[rVV10] C10H5ClF2As2OS [P-1, #2]: hole mass (harmonic mean over directions) = 3.295 m_e
[r2SCAN meta-GGA] Cr3 Ir13 [Amm2, #38]: density of states within about 0.4 eV of the Fermi level = 0.850 states/eV per atom, spin polarisation near the Fermi level = 12.71 %, largest spin moment on one atom = 2.485 μB
[PET-OMat-S (machine-learned potential)] C2 N2 V1 W3 [P3m1, #156]: shear modulus (Hill average) = 229.6 GPa, Young's modulus (Hill average) = 566.3 GPa, elastic constant C11 = 629.2 GPa, elastic constant C12 = 205.1 GPa, elastic constant C13 = 187.6 GPa, elastic constant C33 = 777.3 GPa
[PET-OMat-S (machine-learned potential)] Ga1 N2 Sc3 [P6_3/mmc, #194] (remark: without LO-TO splitting): top optical phonon = 534 cm⁻¹
[OFR2] As1 Hf1 Sb1 Ti1 [P6_3mc, #186]: volume = 20.6 Å³ per atom
[r2SCAN meta-GGA] BaMgAu [P-62m], -1.5% uniaxial strain along [11-20]: volume = 29.8 Å³ per atom
[HSE06 hybrid DFT] Bi4 Mg1 O8 [P-1, #2]: volume = 15.2 Å³ per atom
[PET-OMat-S (machine-learned potential)] As2 Ca3 Mg1 N2 Zn2 [Pm, #6]: bulk modulus = 55 GPa
[r2SCAN meta-GGA] Ru1 Zn7 [Fm-3m, #225], +2% [001] uniaxial strain, lateral dimensions fixed (remark: doubtful): energy relative to the unstrained cell = 2.918 meV/atom
[r2SCAN meta-GGA] Bi2 S1 Sb2 Te5, two-dimensional structure: calculated band gap = 0.88 eV
[r2SCAN meta-GGA] Hf1 Lu2 O6 Sr1 [R-3, #148], fixed SrLa2HfO6 cell: elastic constant C13 = 24.02 GPa, elastic constant C33 = 167.3 GPa, elastic constant C44 = 43.04 GPa, Poisson's ratio (Hill average) = 0.225, longitudinal speed of sound in a polycrystal = 4.669 km/s, transverse speed of sound in a polycrystal = 2.783 km/s
[HSE06 hybrid DFT] Ba1 Cr2 O5 [Pmmn, #59]: net moment = 0.00 μB per atom
[r²SCAN+D3(BJ)] ZrP2O6F2 [P-3m1]: bulk modulus = 41 GPa
[r2SCAN meta-GGA] Ag1 Au4 Sb1 Sn2 [Pmm2, #25]: density of states within about 0.2 eV of the Fermi level = 0.306 states/eV per atom
[HSE12+SOC] Hf3Zr6Ti3Fe2Se4 [P31m], at 1.5 GPa: density of states within about 0.4 eV of the Fermi level = 0.413 states/eV per atom
[r²SCAN+rVV10] Cu1 Mg5 Ni2 O8 [P4/mmm, #123] (remark: doubtful): net moment = 0.19 μB per atom
[CHGNet 0.3.0 (machine-learned potential)] TaNiPt [C2/m], at 3 GPa: volume = 14.6 Å³ per atom
[r²SCAN+SOC] Sb1 Sc4 Te4 [C2/m, #12], uniaxially strained by +1% along [001]: calculated band gap = 0.00 eV
[r2SCAN meta-GGA] BaCoO2H [P4/mmm]: density of states within about 0.2 eV of the Fermi level = 0.505 states/eV per atom, spin polarisation near the Fermi level = -59.60 %, largest spin moment on one atom = 2.300 μB
[MACE-MPA-0 (machine-learned potential)] Ba2 Co1 O6 Os1 [I4/mmm, #139], fixed Sr2CoOsO6 cell: shear modulus (Hill average) = 56.77 GPa, Young's modulus (Hill average) = 151.9 GPa, Poisson's ratio (Hill average) = 0.338, longitudinal speed of sound in a polycrystal = 5.370 km/s, transverse speed of sound in a polycrystal = 2.654 km/s, elastic Debye temperature = 379.5 K
[GGA-PBEsol] magnesium orthotitanate [P-3m1, #164]: energy of formation = -2.90 eV per atom [experiment: Mg2TiO4 (Fd-3m): formation enthalpy = -2163.3 kJ/mol (298 K)]
[rev-vdW-DF2] Au1 H4 N1 Te4 W1 [I-4, #82]: calculated band gap = 0.44 eV
[DFT-LDA] Ir1 Mn1 Ni1 V1 [Pmmm, #47], fixed VMnIrRh cell (remark: doubtful): density of states within about 0.2 eV of the Fermi level = 0.938 states/eV per atom, mean Fermi velocity = 2.880 10⁵ m/s, spin polarisation near the Fermi level = 4.17 %, largest spin moment on one atom = 2.077 μB
[GGA-PBEsol] PbHg2Zn3Se6 [Pmm2]: onset of strong absorption (10 per μm) = 1.680 eV, reflectance at 589 nm = 33.59 %, refractive index at 589 nm = 3.415, extinction coefficient at 589 nm = 1.038, refractive index at 193 nm = 1.811, extinction coefficient at 193 nm = 1.838
[MACE-MPA-0 (machine-learned potential)] Mg1 Mn2 S1 Se2 [Imm2, #44] (remark: not the ground state; without LO-TO splitting): top optical phonon = 296 cm⁻¹
[GAM] Cl1 Cs1 O1 Tl2 [P4/mbm, #127]: volume = 33.5 Å³ per atom
[PET-OMat-S (machine-learned potential)] C5 Cr1 Si3 Ta1 [P3m1, #156]: lowest optical phonon at the zone centre (negative if imaginary) = 64.17 cm⁻¹
[PBEsol+DMFT] Al5 Ni4 Pt1 [P4/m, #83], biaxial ε_∥ = -2%, (001) plane: largest lasting moment of a d shell in the paramagnet = 0.042 μB, largest instantaneous moment of a d shell = 0.929 μB, mass enhancement of the quasiparticles = 1.130
[GGA-PBEsol] Ag2 Se3 [Fdd2, #43]: calculated band gap = 0.00 eV
[HISS] Al5 Cu4 Ir1 [C2/m, #12]: density of states within about 0.2 eV of the Fermi level = 0.215 states/eV per atom
[PET-OMat-S (machine-learned potential)] C1 Mo1 Si2 Ta1 Y2 [Cm, #8]: volume = 18.1 Å³ per atom
[GGA-PBEsol] Mg1 Se3 Sr2 [P-3m1, #164], fixed Sr2MgS3 cell: hole mass (harmonic mean over directions) = 0.344 m_e, shear modulus (Hill average) = 38.08 GPa, Young's modulus (Hill average) = 99.14 GPa, elastic constant C11 = 126.9 GPa, elastic constant C12 = 53.65 GPa